First-principles data

HSE06 gives rhombohedral PtZr3S6Se2 (R-3m, #166) (ε_[0001] = +0.8%, uniaxial) a V/N of 23 Å3/atom.

r²SCAN gives Sc3VCo4 (P4/mmm) a V/N of 14 Å3/atom.